{"compound": "Sn2SiC", "space_group": "P3m1", "method": "DFT-HSE06", "remark": "doubtful", "D(E) averaged from about 0.2 eV below to about 0.2 eV above E_F [states/eV per atom]": 0.276}